Computed values

According to PBEsol, ordered Zn0.2Cd0.8Se0.2S0.2Te0.6 (No. 8) (remark: doubtful: the gap is so narrow that the bands may be inverted) has a harmonic mean of the directional hole effective masses of 0.411 m₀. According to r²SCAN, the (100) surface plane of V7Co (No. 139) (4.1 Å thin film) has a work function Φ of 4.7 eV. According to N12-SX, a two-dimensional structure of ordered Hf0.75Zr0.25S2 has an IP of 7.0 eV. At the r2SCAN+rVV10 level, the point defect Ge_{Sn} in ZrAgZnSn (No. 47) (1 of 8 replaced) shows an energy of substitution of -0.1 eV. At the HSE06 level, ordered Ga1.5Al0.5NAs (No. 8) shows a calculated band gap of 0.0 eV. At the r2SCAN+rVV10 level, the point defect Pd_{Pt} in Mo5RuPtAl (No. 25) (1 of 4 replaced) shows an energy of substitution of 0.8 eV. At the HSE06 level, the (010) surface plane of NbMoAl6 (No. 12) (9.7 Å thin film) shows a D(E) averaged from about 0.2 eV below to about 0.2 eV above EF of 0.189 states/eV per atom, a spin polarization near EF of -4.93 % and a largest on-site spin moment of 0.206 μB. At the MACE-MPA-0 (machine-learned potential) level, the (110) surface plane of Ca2AuGa (No. 225) (10.2 Å thin film) shows a γ_surf of 0.5 J/m². According to HISS, the (001) surface plane of TlFeBr4 (No. 52) (5.1 Å thin film) (remark: not the ground state) has a magnetic moment of 0.8 μB per atom. At the r²SCAN level, the (100) surface plane of LiBaGaP2 (No. 12) (21.6 Å thin film) shows a γ_surf of 1.0 J/m². According to r2SCAN+rVV10, AuHgS (C2/m) (remark: doubtful: it includes the strain energy of another functional's geometry) has an enthalpy of formation of -0.2 eV atom⁻¹. According to r²SCAN, the (110) surface plane of RhNi4 (No. 87) (7.9 Å thin film) has a magnetic moment of 0.8 μB per atom. According to HSE06, the (100) surface plane of Tl2MnSnTe4 (No. 121) (4.2 Å thin film) (remark: not the ground state) has a γ_surf of 0.2 J/m². At the r²SCAN level, the neutral point defect V_{Ti} in ZrTi2N (No. 65) (36 atoms/cell) shows an average outward displacement of the defect's nearest neighbors of 0.128 Å and a maximum displacement of a host atom from its unrelaxed position of 0.130 Å. At the MACE-MPA-0 (machine-learned potential) level, ordered Cs0.5Na0.5CdSb (No. 164) shows a min. optical phonon freq. at Γ (imag. as negative) of 39.30 cm-1. At the PBEsol level, the neutral point defect V_{Ca} (18-fold site) in CaPt5Sb (No. 2) (42-atom cell, chemical potentials of the pure elements) shows an E_form of 4.4 eV. At the PBEsol+DMFT level, Cr (No. 229) shows a maximum dynamically screened moment of a d shell in the paramagnetic state of 0.122 μB and a largest instantaneous d-shell magnetic moment of 1.935 μB. According to PBEsol, the point defect Cu_{Au} in PdAu (No. 12) (1 of 18 replaced) has a D(E) averaged from about 0.4 eV below to about 0.4 eV above EF of 0.952 states/eV per atom. According to LDA, the point defect As_{Se} in Cs2CaSe2 (No. 15) (1 of 12 replaced) has a total magnetic moment per cell of 1 μB and a largest on-site spin moment of 0.782 μB. At the PBEsol level, the neutral point defect V_{Ni} in NiAl4 (No. 139) (45 atoms/cell) (remark: doubtful) shows a D(E) averaged from about 0.4 eV below to about 0.4 eV above EF of 0.384 states/eV per atom. According to B3LYP, Se substituting for Cl (site 1 of 2) in Fr2TaSCl5 (I4mm) (1 in 20) (remark: doubtful) has a calculated widest band gap in the vicinity of the Fermi level of 1.699 eV. According to r2SCAN+D3(BJ)-ATM, SrAl2Ge2O8 (No. 147) (remark: doubtful) has a harmonic mean of the directional hole effective masses of 5.816 m₀. At the PBEsol level, Ti3TaC2N2 (No. 166) shows a D(E) averaged from about 0.4 eV below to about 0.4 eV above EF of 0.359 states/eV per atom. At the PBEsol+D3 level, the point defect Ag_{Ca} (4-fold site) in Ca3SnF2 (No. 63) (1 of 12 replaced) (remark: doubtful: it includes the strain energy of another functional's geometry) shows an energy of substitution of 2.8 eV.